DFT results

When BaSnCuSe₃ (space group P2₁/m, monoclinic) (+2% equibiaxial strain in (010)) is calculated with AM05, the electronic density of states near the Fermi level (within about 0.4 eV) is 0.482 states/eV per atom.